DFT results

Compound, System, Theory, Remark, Initial-state O 1s binding-energy shift (relative to its element's mean in the defect-free film) [eV], Initial-state O 1s binding-energy shift (relative to the same atom without the defect) [eV]
"a-InGaZnO4 (low density, 4.75 g/cc)", "O atom (bonded to 2 In, 1 Ga and 1 Zn; 3.10 Å from the defect) at an O vacancy holding one H (charge +1; as H on metal; the missing O was bonded to 2 Ga and 1 Zn; nearest metals Zn at 2.0 Å, Ga at 2.5 Å, Ga at 3.3 Å, In at 3.6 Å and In at 3.7 Å)", r²SCAN, "not checked against measurements; a learned potential made the glass; includes a lasting rearrangement of the glass; without the cell's charged background, about 0.2 eV higher per unit of positive charge; with the core hole its sign may differ", 0.52, 0.12